DFT results

We ran r²SCAN ΔSCF on r²SCAN+rVV10 geometries on a surface Hf atom (bonded to 5 F and 3 O; 2.1 Å below the adsorbate-free surface's top heavy atom; one of 2 alike) beside intact adsorbed TiCl4 on fluorinated (-111) facet of m-HfO₂ (θ_F = 18.3 nm⁻²) (surface coverage 0.76 nm⁻²) (remark: its lab check passed, but had no case like this; the surface is metastable, as it has a lower form; partly dissociated, with a bond stretched by over 18%; a bond of the surface opens; less sure for a transition metal in a compound) and found that its core-level Hf 4f7/2 binding-energy shift (relative to the substrate's own line) is 0.47 eV, its initial-state part of the Hf 4f7/2 shift (relative to the substrate's own line) is 0.10 eV and its final-state (screening) part of the Hf 4f7/2 shift (relative to the substrate's own line) is 0.37 eV.